First-principles data

| Formula | Symmetry | System | Functional | Remark | Base-10 logarithm of the number of vacancies per host atom needed to bind half of the helium atoms at 100 °C | Base-10 logarithm of the number of vacancies per host atom needed to bind half of the helium atoms at 400 °C | Base-10 logarithm of the number of vacancies per host atom needed to bind half of the helium atoms at 800 °C |
|---|---|---|---|---|---|---|---|
| CuAl2 | I4/mcm | He trapped at a vacancy of Cu | r2SCAN | not checked against measurements | -9.6 | -6.0 | -4.3 |